Calculated properties

r2SCAN predicts that CaBe3Zn (I4mm) has a formation energy of 0.14 eV/atom. r²SCAN+rVV10 with independent particles and HSE06's gap, at long wavelengths gives RbSnBr3 (R3c) a long-wave birefringence by independent particles of 0.086 and a long-wave refractive index by independent particles of 2.08. an independent-particle absorption spectrum (r²SCAN+D4, shifted to HSE06's gap) predicts that ScTeCl (Pmmn) has an electronic permittivity by independent particles of 6.93, a long-wave birefringence by independent particles of 0.560, a long-wave refractive index by independent particles of 2.63 and a calculated height of the onset of absorption above the band gap of 0.55 eV. the learned potential PET-MAD, at its own relaxed structure and not DFT's gives PaTaC2 (R-3m) a volume in a learned potential, at its own relaxed structure of 13.55 Å³ per atom, a formation energy in a learned potential, at its own relaxed structures of -0.783 eV per atom and an energy above rivals in a learned potential, at its own relaxed structures of 49 meV per atom. r2SCAN gives Re2Al3Si (P4mm) a volume of 13.9 Å³/atom. r²SCAN+D4, from the optical spectrum gives LiI3 (P-62m) a plasma energy of the free electrons of 5.00 eV. scattering in proportion to the density of states in r²SCAN with spin-orbit coupling predicts that LuHI2 (R3m) (temperature: 300, doping: 19) has a Seebeck coefficient with 10¹⁹ electrons per cm³ at 300 K, with scattering in proportion to the density of states of -416 μV/K and a Seebeck coefficient with 10¹⁹ holes per cm³ at 300 K, with scattering in proportion to the density of states of 305 μV/K. r²SCAN+rVV10, averaged at 300 K predicts that orthorhombic Ca2Sn has a mean hole mass of 0.35 mₑ. r²SCAN+rVV10, from the Fermi surface gives PdSeBr (P42/mmc) a mean plasma frequency of 4.38 eV. r²SCAN, for the best-conducting or the mean polarisation predicts that LiMg2In3 (Pmma) has an energy of the lowest plasmon for the best-conducting or the mean polarisation of 11.60 eV. r²SCAN+rVV10 predicts that LuCr2Ga (Fm-3m) has an electron effective mass of 0.41 m_e. r²SCAN+rVV10 predicts that ordered MnSe0.75S0.25 (P-6m2) has a density-of-states mass of the electrons of 2.30 mₑ, an electron mass in the lightest direction of 0.61 mₑ, an electron mass in the heaviest direction of 3.28 mₑ, an electrons' distance to the next band at their edge of 0.22 eV, a density-of-states mass of the holes of 0.76 mₑ and a hole mass in the lightest direction of 0.32 mₑ.